We ran DFT (r2SCAN) on Al7Pd16Ca6 in Fm-3m and found that its G is 44 GPa and its E is 116 GPa.